Calculated properties

NH2/NH-terminated β-Si3N4(10-10) (4.5 NH2/nm², 4.5 NH/nm²), etch step (*N)2Si(OH)2 + H2O(g) → (*N)Si(OH)3 + *NH (H2O breaking the Si-N back bond; once the site has reacted with 1 H2O), computational cell spanning 1.32 nm² in the surface plane by transition-state theory on r2SCAN+rVV10 (remark: this method missed its lab check on barriers; a lower path may exist) → log10(r/s⁻¹) for barrier crossing per vacant site from the gas at 1 Torr and 250 °C -13.7, log10(r/s⁻¹) for barrier crossing per vacant site from the gas at 1 Torr and 600 °C -7.4, decadic logarithm of the barrier-crossing rate constant in s⁻¹ from the adsorbed state at 25 °C -25.5, decadic logarithm of the barrier-crossing rate constant in s⁻¹ from the adsorbed state at 250 °C -9.5, decadic logarithm of the barrier-crossing rate constant in s⁻¹ from the adsorbed state at 600 °C -1.0
chlorine-passivated (2×1) reconstruction of the germanium (001) surface, outside the reaction site, reaction SnCl4(g) → SnCl3* + Cl* (dissociative adsorption) at the two atoms of one dimer (bare Ge and bare Ge), cell cross-section 2.56 nm² parallel to the surface by transition-state theory on rev-vdW-DF2//r2SCAN+rVV10 (remark: r2SCAN+rVV10 missed its lab check on barriers) → log10(rate/s⁻¹) per free site from the gas at 1 Torr, 300 °C 4.1, log10(rate/s⁻¹) per free site from the gas at 1 Torr, 400 °C 3.7, log10(rate/s⁻¹) per free site from the gas at 1 Torr, 500 °C 3.4, log k (base 10, s⁻¹) referenced to the adsorbed state, T = 300 °C 10.5, log k (base 10, s⁻¹) referenced to the adsorbed state, T = 400 °C 10.7, log k (base 10, s⁻¹) referenced to the adsorbed state, T = 500 °C 10.9
α-cristobalite SiO2(101) with 4.9 single silanols per nm², etch step (*O)SiCl3 + HF(g) → *OH + SiCl3F(g) (HF breaking the last Si-O back bond; once the site has reacted with 2 HCl), 1.63 nm² cell by transition-state theory on HSE06-D3(BJ)//r2SCAN+rVV10 with a CCSD(T) cluster correction (remark: r2SCAN+rVV10 missed its lab check on barriers) → log10(r/s⁻¹) for barrier crossing per vacant site from the gas at 1 Torr and 25 °C -18.5, log10(r/s⁻¹) for barrier crossing per vacant site from the gas at 1 Torr and 250 °C -9.6, log10(r/s⁻¹) for barrier crossing per vacant site from the gas at 1 Torr and 600 °C -4.8, decadic logarithm of the barrier-crossing rate constant in s⁻¹ from the adsorbed state at 25 °C -16.9, decadic logarithm of the barrier-crossing rate constant in s⁻¹ from the adsorbed state at 250 °C -4.2, decadic logarithm of the barrier-crossing rate constant in s⁻¹ from the adsorbed state at 600 °C 2.7
F-terminated m-HfO2(-111) (18.3 F nm⁻²), ligand transfer F* + AlCl2(CH3) → Cl* + AlFCl(CH3), which hands Cl to a top Hf atom (originally bonded to 5 F and 3 O), simulation cell with a 1.31 nm² cross-section parallel to the surface by transition-state theory on rev-vdW-DF2//r2SCAN+rVV10 (remark: r2SCAN+rVV10 missed its lab check on barriers; a higher saddle may lie on the way; a lower path may exist; other bonds change too; the barrier may be largely the molecule's release from another site; the products lie above the transition state; the starting site has a lower form; the surface is metastable, as it has a lower form) → log10(rate/s⁻¹) per free site, from the gas at 1 Torr and 150 °C -6.3, log10(rate/s⁻¹) per free site, from the gas at 1 Torr and 250 °C -5.3, log10(rate/s⁻¹) per free site, from the gas at 1 Torr and 350 °C -4.5, common logarithm of the elementary-step rate constant in s⁻¹ at 150 °C, referenced to the adsorbed state -5.5, common logarithm of the elementary-step rate constant in s⁻¹ at 250 °C, referenced to the adsorbed state -2.1, common logarithm of the elementary-step rate constant in s⁻¹ at 350 °C, referenced to the adsorbed state 0.2
(111) diamond surface with H coverage, reaction NH2(g) + H* → NH3(g) (abstraction by a radical) at a surface C atom, cell cross-section 0.88 nm² parallel to the surface by transition-state theory on HSE06-D3(BJ)//r2SCAN+rVV10 with a CCSD(T) cluster correction (remark: r2SCAN+rVV10 missed its lab check on barriers) → log10(rate/s⁻¹) per free site from the gas at 1 Torr, 700 °C 2.5, log10(rate/s⁻¹) per free site from the gas at 1 Torr, 900 °C 2.8, log10(rate/s⁻¹) per free site from the gas at 1 Torr, 1100 °C 3.1
uncovered GaAs(110) surface, reaction WF6 → WF5* + F* (dissociative adsorption), cell cross-section 1.35 nm² parallel to the surface by transition-state theory on RPBE//r2SCAN+rVV10 (remark: r2SCAN+rVV10 missed its lab check on barriers) → log10(rate/s⁻¹) per free site from the gas at 1 Torr, 100 °C -15.6, log10(rate/s⁻¹) per free site from the gas at 1 Torr, 200 °C -12.1, log10(rate/s⁻¹) per free site from the gas at 1 Torr, 300 °C -9.8, log10(rate/s⁻¹) per free site from the gas at 1 Torr, 400 °C -8.1
clean InSb (110), reaction Ga(CH3)3(g) → Ga(CH3)2* + CH3* (dissociative adsorption; Ga(CH3)2 goes to the Sb atom and CH3 to the In atom) at two bonded surface atoms (bare In and bare Sb), cell cross-section 1.80 nm² parallel to the surface by transition-state theory on RPBE//r2SCAN+rVV10 (remark: r2SCAN+rVV10 missed its lab check on barriers) → log10(rate/s⁻¹) per free site from the gas at 1 Torr, 300 °C -6.2, log10(rate/s⁻¹) per free site from the gas at 1 Torr, 400 °C -5.3, log10(rate/s⁻¹) per free site from the gas at 1 Torr, 500 °C -4.6
Si(100)-(2×1), with one I on each dimer atom, etch step (*Si)2(*SiI)SiI + HF(g) → (*Si)2SiIF + *SiHI (HF breaking the Si-Si dimer bond), 1.18 nm² cell by transition-state theory on HSE06-D3(BJ)//r2SCAN+rVV10 with a ωB97M-V cluster correction (remark: r2SCAN+rVV10 missed its lab check on barriers; a higher saddle may lie on the way; a lower path may exist; includes the strain of a crowded layer) → log10(r/s⁻¹) for barrier crossing per vacant site from the gas at 1 Torr and 25 °C -35.7, log10(r/s⁻¹) for barrier crossing per vacant site from the gas at 1 Torr and 250 °C -19.1, log10(r/s⁻¹) for barrier crossing per vacant site from the gas at 1 Torr and 600 °C -10.2, decadic logarithm of the barrier-crossing rate constant in s⁻¹ from the adsorbed state at 25 °C -30.1, decadic logarithm of the barrier-crossing rate constant in s⁻¹ from the adsorbed state at 250 °C -12.3